First-principles data

| Formula | Space group | Functional | Result | measured |
|---|---|---|---|---|
| TiV2O4 | P-1 | r2SCAN+U | bulk modulus K 166 GPa | - |
| Ba₁₆RhZr₃Ti₁₂O₄₈ | R3m | r²SCAN | shear modulus μ 85 GPa; Young's modulus 211 GPa | - |
| Sc₇CrW₁₂O₄₈ | P1 | HSE | computed direct band gap 4.99 eV | - |
| Fe₂Ni₃ | C2/m | r2SCAN+rVV10 | formation energy from the elements -0.07 eV atom⁻¹ | - |
| (1 1 0)-oriented GaAlBi₂ surface | I4̄2d | r²SCAN | r2SCAN E_ads(NH₃, molecular) -1.28 eV | - |
| Al8SbAs7 | F-43m | r²SCAN | shear modulus μ 43 GPa; Young's modulus 107 GPa | - |
| tetragonal dizinc titanate | - | HSE | computed electronic band gap 4.16 eV | Zn2TiO4 (cubic inverse spinel, Fd-3m): optical gap = 3.44 eV (direct Tauc plot, phase assigned within multiphase powder, diffuse reflectance Tauc plot) |
| (0 1 0)-oriented Ca₂CdAs₂ surface | Cm | the study of adsorption in HSE06 (starting from r2SCAN+rVV10's structures) | DFT-HSE06 adsorption energy of atomic oxygen -0.93 eV | - |